DFT results

RPBE-D3//r2SCAN+rVV10 gives CF2 adsorbed on the clean Cu2O(111) surface (coverage 0.81 per nm², reacted: split into CF (on Cu and O) and F (on Cu), 1 C-F bond opened) (remark: not checked against measurements; other products may be lower) a reactive adsorption energy from the gas (negative if exothermic) of -2.62 eV.